Calculated properties

crystal  symmetry  case  functional  remark  result
InLi2SbSe4  I-4m2, No. 119  -  BEEF-vdW  -  N(E) within ~0.2 eV of E_F 0.103 states/eV per atom
NbFeNiGa  I-4m2  (100) surface, 5.8 Å film  r²SCAN+rVV10  -  N(E) within ~0.2 eV of E_F 0.960 states/eV per atom
AlNiPdHf  P63mc, No. 186  (10-10) surface plane, 10.8-Å-thick slab  r²SCAN+rVV10  -  N(E) within ~0.2 eV of E_F 0.512 states/eV per atom
Ni2AgCu5  Pmm2  (110) surface, 8.3 Å film  PBEsol  -  N(E) within ~0.2 eV of E_F 0.582 states/eV per atom
NbPdSi  P-62m  (10-10) surface, 3.7 Å film  r²SCAN+rVV10  -  N(E) within ~0.2 eV of E_F 0.607 states/eV per atom
NbTa2VC4  R3m, No. 160  (11-20) surface plane, 6.2-Å-thick slab  HSE06  -  N(E) within ~0.2 eV of E_F 0.308 states/eV per atom
Ga2Zn2Hf  Cmcm, No. 63  -  r²SCAN+rVV10+SOC  -  N(E) within ~0.2 eV of E_F 0.300 states/eV per atom
AgFrF5  C2/m, No. 12  (100) surface plane, 8.9-Å-thick slab  HISS  -  N(E) within ~0.2 eV of E_F 0.059 states/eV per atom
ScPt2In  Fm-3m  (110) surface, 6.9 Å film  HSE06  doubtful  N(E) within ~0.2 eV of E_F 0.388 states/eV per atom
ZnAuTi4C2  P-6m2, No. 187  -  HISS  -  N(E) within ~0.2 eV of E_F 0.435 states/eV per atom
GdPtSi  I41md  (110) surface, 11.6 Å film  PBEsol  -  N(E) within ~0.2 eV of E_F 0.649 states/eV per atom; spin polarization around the Fermi energy -4.28 %; largest single-site spin moment (m_max) 6.997 μ_B
PdCo2La6  P-31m, No. 162  (11-20) surface plane, 10.4-Å-thick slab  r²SCAN  -  N(E) within ~0.2 eV of E_F 0.953 states/eV per atom
Au8Pd2Y  C2/m, No. 12  (100) surface plane, 14.4-Å-thick slab  r²SCAN  -  N(E) within ~0.2 eV of E_F 0.341 states/eV per atom
RhMoZr2  Fm-3m, No. 225  -  HSE06  -  N(E) within ~0.2 eV of E_F 0.463 states/eV per atom; mean magnitude of the group velocity on the Fermi surface 6.573 10⁵ m/s
AlCu2Ba  P63/mmc, No. 194  (10-10) surface plane, 3.7-Å-thick slab  HSE06  doubtful  N(E) within ~0.2 eV of E_F 0.720 states/eV per atom
RhNiCuGa  F-43m  (110) surface, 6.1 Å film  HSE06  -  N(E) within ~0.2 eV of E_F 0.442 states/eV per atom
ruthenium monoboride (RuB)  -  (11-20)-oriented film, approximately 7 Å thick  MS1  -  N(E) within ~0.2 eV of E_F 0.424 states/eV per atom
AuSn5P4  I4/mmm  (100) surface, 7.8 Å film  SG4  doubtful  N(E) within ~0.2 eV of E_F 0.399 states/eV per atom
CuInSn  P42/mmc  (101) surface, 3.6 Å film  vdW-DF-cx  -  N(E) within ~0.2 eV of E_F 0.493 states/eV per atom
Al2Zn4Ca  I4/mmm, No. 139  -  vdW-DF3-opt2  -  N(E) within ~0.2 eV of E_F 0.418 states/eV per atom
LaSc2Al3  P4/mmm  (110) surface, 9.8 Å film  PBEsol  -  N(E) within ~0.2 eV of E_F 0.610 states/eV per atom
Sc2NS  P63/mmc, No. 194  -  r²SCAN+D3(BJ)  -  N(E) within ~0.2 eV of E_F 0.391 states/eV per atom
In3AgLa2  P3m1, No. 156  -  r²SCAN+SOC  -  N(E) within ~0.2 eV of E_F 0.161 states/eV per atom
NiSrSi2  R3m, No. 160  -  r²SCAN+rVV10  -  N(E) within ~0.2 eV of E_F 0.311 states/eV per atom; mean magnitude of the group velocity on the Fermi surface 4.822 10⁵ m/s